{"formula": "B2 Be3 Sc1", "sg": "P6/mmm, no. 191", "case": "treated as non-magnetic", "xc": "r2SCAN meta-GGA", "density ρ [g cm⁻³]": 2.85, "cohesive energy (E_coh) [eV per atom]": 4.73, "electronic density of states at the Fermi level N(EF) [per eV per atom]": 0.291}
{"formula": "In1 O3 W1", "sg": "P1̄, no. 2", "xc": "r2SCAN meta-GGA", "E_f [eV per atom]": -1.85}
{"formula": "Cu3 O3 Y1", "sg": "Pnna, no. 52", "xc": "r2SCAN meta-GGA", "density ρ [g cm⁻³]": 5.78, "signed distance to the hull of all other phases (positive above) [meV/atom]": 36, "cohesive energy (E_coh) [eV per atom]": 5.15}
{"formula": "La2 Pd1 S5", "sg": "Pmc2₁, no. 26", "xc": "r2SCAN+rVV10", "E_f [eV per atom]": -1.70}